First-principles data

formula & symmetry & case & experiment & method & remark & result \\
\hline
L10 VIr & P4/mmm & - & - & GGA-PBEsol & - & DOS within ~0.2 eV of EF 1.077 states/eV per atom; mean Fermi speed 4.528 10⁵ m/s \\
AgZn2GaS4 & I-42m & - & - & vdW-DF3-opt2 & - & directionally averaged hole effective mass (harmonic mean) 0.426 m_0 \\
potassium ruthenium fluoride (KRuF6) & R-3 & - & - & r²SCAN & doubtful: it relaxed to a cell whose proportions differ from the given one's by over 8% & directionally averaged hole effective mass (harmonic mean) 4.932 m_0 \\
Li4AuNI2 & Immm & - & - & PET-MAD-S 1.6 (machine-learned potential) & - & modulus of rigidity (Hill average) 14.87 GPa; E_VRH 38.13 GPa; Hill-averaged Poisson ratio 0.282; isotropic aggregate VP 3.200 km/s; transverse sound velocity vt of the polycrystalline aggregate 1.762 km/s; Debye temperature from elastic wave velocities 210.8 K \\
VWS2Te2 & P3m1 & - & - & vdW-DF2 & - & DOS within ~0.2 eV of EF 0.440 states/eV per atom; spin polarization around the Fermi energy -47.60 %; largest local magnetic moment (spin contribution) 0.838 μ_B \\
intermetallic VRh4 & I4/m & - & - & r²SCAN & - & theoretical band gap 0.00 eV \\
calcium magnesium cadmium oxide (CaMg2CdO4) & Cmmm & +3% biaxial strain in the (001) plane, other dimensions held & - & r²SCAN & without LO-TO splitting & top zone-centre optical mode 544 cm⁻¹ \\
cobalt oxide (CoO) & R3m & - & CoO (rock salt, Fm-3m): ordered moment = 3.7 μB (for Co) & TM & - & largest local magnetic moment (spin contribution) 2.356 μ_B \\